C14H15N3 (space group P-1)
functional: r²SCAN + spin-orbit coupling
hole-band spin splitting: 0.00 meV
linear-in-k valence-band spin-splitting parameter: 0.00 eV Å
spin splitting of the conduction band: 0.00 meV
spin-splitting strength α in the conduction band: 0.00 eV Å

Sr2PtHfO6 (space group P21/c)
functional: r²SCAN + spin-orbit coupling
hole-band spin splitting: 0.00 meV
linear-in-k valence-band spin-splitting parameter: 0.00 eV Å
spin splitting of the conduction band: 0.00 meV
spin-splitting strength α in the conduction band: 0.00 eV Å

MoBr6 (space group R-3)
functional: r²SCAN + spin-orbit coupling
hole-band spin splitting: 0.00 meV
linear-in-k valence-band spin-splitting parameter: 0.00 eV Å
spin splitting of the conduction band: 0.00 meV
spin-splitting strength α in the conduction band: 0.00 eV Å

Sr2PbSnO6 (space group No. 14)
functional: r²SCAN + spin-orbit coupling
hole-band spin splitting: 0.00 meV
linear-in-k valence-band spin-splitting parameter: 0.00 eV Å
spin splitting of the conduction band: 0.00 meV
spin-splitting strength α in the conduction band: 0.00 eV Å

LaPoF (space group No. 194)
functional: r²SCAN + spin-orbit coupling
hole-band spin splitting: 0.00 meV
linear-in-k valence-band spin-splitting parameter: 0.00 eV Å
spin splitting of the conduction band: 0.00 meV
spin-splitting strength α in the conduction band: 0.00 eV Å

Cd(NO3)2·4H2O (space group No. 43)
functional: r²SCAN + spin-orbit coupling
hole-band spin splitting: 1 meV
spin splitting of the conduction band: 1 meV

C8H11Cl2NPtSe (space group P-1)
functional: r²SCAN + spin-orbit coupling
hole-band spin splitting: 0.00 meV
linear-in-k valence-band spin-splitting parameter: 0.00 eV Å
spin splitting of the conduction band: 0.00 meV
spin-splitting strength α in the conduction band: 0.00 eV Å

Ge2S3Br2 (space group No. 2)
functional: r²SCAN + spin-orbit coupling
hole-band spin splitting: 0.00 meV
linear-in-k valence-band spin-splitting parameter: 0.00 eV Å
spin splitting of the conduction band: 0.00 meV
spin-splitting strength α in the conduction band: 0.00 eV Å

Ba3B6O11F2 (space group No. 4)
functional: r²SCAN + spin-orbit coupling
hole-band spin splitting: 0.00 meV
spin splitting of the conduction band: 0.00 meV

C8H6ClNO4 (space group No. 2)
functional: r²SCAN + spin-orbit coupling
hole-band spin splitting: 0.00 meV
linear-in-k valence-band spin-splitting parameter: 0.00 eV Å
spin splitting of the conduction band: 0.00 meV
spin-splitting strength α in the conduction band: 0.00 eV Å

Fr2AgAsI6 (space group Fm-3m)
functional: r²SCAN + spin-orbit coupling
hole-band spin splitting: 0.00 meV
linear-in-k valence-band spin-splitting parameter: 0.00 eV Å
spin splitting of the conduction band: 0.00 meV
spin-splitting strength α in the conduction band: 0.00 eV Å

Ra3Si6O9N4 (space group No. 143)
functional: r²SCAN + spin-orbit coupling
hole-band spin splitting: 16 meV
spin splitting of the conduction band: 0.00 meV

C30H41KO6Si (space group No. 160)
functional: r²SCAN + spin-orbit coupling
hole-band spin splitting: 0.00 meV
spin splitting of the conduction band: 0.00 meV

CsCOF3 (space group No. 14)
functional: r²SCAN + spin-orbit coupling
hole-band spin splitting: 0.00 meV
linear-in-k valence-band spin-splitting parameter: 0.00 eV Å
spin splitting of the conduction band: 0.00 meV
spin-splitting strength α in the conduction band: 0.00 eV Å

Cs5(AsO4)F2 (space group No. 38)
functional: r²SCAN + spin-orbit coupling
hole-band spin splitting: 1 meV
spin splitting of the conduction band: 0.00 meV

PbTiO3 (space group No. 167)
functional: r²SCAN + spin-orbit coupling
hole-band spin splitting: 0.00 meV
linear-in-k valence-band spin-splitting parameter: 0.00 eV Å
spin splitting of the conduction band: 0.00 meV
spin-splitting strength α in the conduction band: 0.00 eV Å